Simulation summary

Compound; Space group; Functional; Result
Br₆HfV; P3̄1m, #162; DFT-HSE06; calculated band gap 2.9 eV
LaSnY; I4/mmm, #139; DFT-r2SCAN; "nearest neighbours (Y–Sn) 3.25 Å; nearest neighbours (La–Sn) 3.38 Å"
SrAg2Al10; Fmmm; DFT-r2SCAN; "permittivity at 633 nm (ε1) -25; permittivity at 633 nm (ε2) 30"
CoNiPt₄; P4/mmm, #123; DFT-r2SCAN; "absorption of a small sphere in water (400 to 700 nm) 13 μm²/μm³; absorption of a small sphere in water (700 to 1350 nm) 2.8 μm²/μm³"